MgV2O6 [C2/m], Br substituting for O (2-fold site), 1 in 36 by HISS => net spin moment of the cell 1 μB, largest spin moment on one atom 0.770 μB
α-SrTa2O6, bromine-for-oxygen substitution (Br_O) (site 2 of 4), substituted fraction x = 1/24 by r²SCAN+D3(BJ)-ATM => calculated widest gap near the Fermi level 3.210 eV, calculated gap between filled and empty levels 0.000 eV [experimental value: undoped SrTa2O6 (orthorhombic, Pnma): band gap 4.4 eV]
Sr2MgAu4Si3 (strontium magnesium gold silicide) [P-4m2, tetragonal], nickel-for-silicon substitution (Ni_Si) (4-fold site), substituted fraction x = 1/12 by r2SCAN (remark: doubtful) => substitution energy 1.27 eV
Heusler Rh2NiSn, iron-for-nickel substitution (Fe_Ni), substituted fraction x = 1/8 by r2SCAN (remark: doubtful: the cells may be in different spin or electronic states, so their differences needn't come from the stated change) => substitution energy -0.72 eV
PdCuBr6 (palladium copper bromide) [C2/m, monoclinic] by rev-vdW-DF2 => density of states within about 0.4 eV of the Fermi level 0.557 states/eV per atom
Nb-Ru-Co-Al compound NbRu3Co2Al4 [P4mm, tetragonal], neutral vacant aluminum site (Va_Al) (site 3 of 4), supercell size: 40 atoms by r2SCAN => mean outward shift of the defect site's first shell of neighbours -0.052 Å, largest shift of a host atom 0.124 Å
Cr2Ag2SbS6 [C2/m, monoclinic], (010) facet, 10.7 Å thin film by PBEsol => net moment 0.45 μB per atom
Sc4GaGeC2 [P-6m2, hexagonal], (11-20) facet, 4.9 Å thin film by HISS (remark: doubtful) => work function 3.26 eV
Sr2RhCuO6 (strontium rhodium copper oxide), film with its surfaces parallel to the (100) planes, around 10 angstroms thick, outermost oxygen swapped out for sulfur by HSE06 (remark: doubtful) => calculated band gap 0.90 eV
PdNiGe2 [P21/m] by LDA (remark: doubtful: it includes the strain energy of another functional's geometry) => energy of formation -0.43 eV per atom
Sc4InGeC2 [P-6m2] by MACE-MPA-0 (machine-learned potential) => volume 17.7 Å³ per atom
Mg-Co-Ga compound Mg2Co3Ga, film with its surfaces parallel to the (10-10) planes, ca. 8 Å thick, in the ordered crystal's own setting, outermost Co sites occupied by Ru by r2SCAN (remark: doubtful) => work function 3.85 eV
Mn-Pt-Ni compound MnPt6Ni5 [P2/m, monoclinic], (001) facet, 6.5 Å thin film by MACE-MPA-0 (machine-learned potential) => surface energy 1.63 J/m²
ordered LaZnSi0.25Ge0.75 [C2, monoclinic] by HSE06 (remark: doubtful: the cells may differ in a second way, such as a distortion that only some of them made, so their differences needn't come from the stated change) => energy of mixing from LaZnSi and LaZnGe in the I-4m2 structure -0.659 meV/atom
Ru-Rh-Pt-Al compound RuRhPt2Al4 [P4mm, tetragonal], (110) facet, 6.5 Å thin film by r2SCAN => density of states within about 0.2 eV of the Fermi level 0.339 states/eV per atom
VNiSi [Pnma], (100) surface, 11.8 Å film by PBEsol => mean distance to the nearest neighbour 2.314 Å, distance between the film's outermost nuclei 11.55 Å, shortest distance between two atoms 2.211 Å
Cd5HgSSe5 [R3, rhombohedral], antimony-for-selenium substitution (Sb_Se) (site 2 of 3), substituted fraction x = 1/20 by r2SCAN => net spin moment of the cell 1 μB, largest spin moment on one atom 0.312 μB
Hf2Nb2CN3 [P2/m, monoclinic], (110) facet, 5.3 Å thin film by HISS => density of states within about 0.2 eV of the Fermi level 0.178 states/eV per atom
Ti3TaC2N2 [R-3m, rhombohedral], neutral hydrogen interstitial (H_i), supercell size: 32 atoms, reference: pure elements by optB86b-vdW (remark: doubtful: it includes the strain energy of another functional's geometry) => defect formation energy 1.66 eV
Ca2MnTaO6 (calcium manganese tantalum oxide) [P21/m, monoclinic], neutral vacant calcium site (Va_Ca) (site 2 of 2), supercell size: 40 atoms by r2SCAN => net spin moment of the cell 14 μB, largest spin moment on one atom 3.128 μB
Cs6Tl3Ti3Br16Cl2 [I4mm, tetragonal], far configuration by PBEsol => net spin moment of the cell 3 μB, largest spin moment on one atom 0.881 μB, interaction energy of the pair (negative for attraction) -0.004 eV
NaLi2Rh3S6 (sodium lithium rhodium sulfide) [R-3, rhombohedral] by PET-OMat-S (machine-learned potential) => energy of formation -0.79 eV per atom
zircon-type HfSiO4, barium-for-hafnium substitution (Ba_Hf), substituted fraction x = 1/8 by mTASK => calculated widest gap near the Fermi level 6.075 eV, calculated gap between filled and empty levels 0.483 eV [experimental value: undoped HfSiO4 (amorphous): band gap 6.0 eV]
Er-Au-Cu compound ErAuCu4 [F-43m, cubic] by HSE06 (remark: doubtful: the cells may be in different spin or electronic states, so their differences needn't come from the stated change) => density of states within about 0.4 eV of the Fermi level 0.980 states/eV per atom, spin polarisation near the Fermi level -59.11 %, largest spin moment on one atom 2.937 μB
NbWS3Se [P3m1, trigonal], neutral vacant sulfur site (Va_S) (site 1 of 6), supercell size: 48 atoms by MS-PBEl => density of states within about 0.4 eV of the Fermi level 0.398 states/eV per atom
Sn3GeSi2 [Cm, monoclinic], arsenic-for-tin substitution (As_Sn) (site 2 of 6), substituted fraction x = 1/18 by PET-MAD-S 1.6 (machine-learned potential) => substitution energy 0.34 eV
V2SnO6 (vanadium tin oxide) [P-31m, trigonal], (11-20) facet, 7.3 Å thin film by PBEsol+DMFT => largest lasting moment of a d shell in the paramagnet 0.290 μB, largest instantaneous moment of a d shell 1.492 μB
Sr3Co2O4Cl2 [I4/mmm, tetragonal] by MACE-MPA-0 (machine-learned potential) => shear modulus (Hill average) 32.31 GPa, Young's modulus (Hill average) 80.96 GPa, elastic constant C11 117.0 GPa, elastic constant C12 75.30 GPa, elastic constant C13 24.87 GPa, elastic constant C33 60.60 GPa
Ta-W-Mo compound TaW2Mo [Fm-3m, cubic], (110) facet, 4.5 Å thin film by SOGGA => work function 4.56 eV
Na2LiScCl6 (sodium lithium scandium chloride) [R3, rhombohedral], neutral vacant chlorine site (Va_Cl) (site 1 of 2), supercell size: 40 atoms, reference: pure elements by HSE06 (remark: doubtful: it includes the strain energy of another functional's geometry) => defect formation energy 4.20 eV
Sr-In-Sn compound SrInSn4 [Immm, orthorhombic], (010) facet, 14.0 Å thin film by PBEsol => density of states within about 0.2 eV of the Fermi level 0.464 states/eV per atom
CuH3NCl [I213, cubic], bromine-for-chlorine substitution (Br_Cl), substituted fraction x = 1/8 by HSE06 => calculated widest gap near the Fermi level 3.568 eV, calculated gap between filled and empty levels 3.568 eV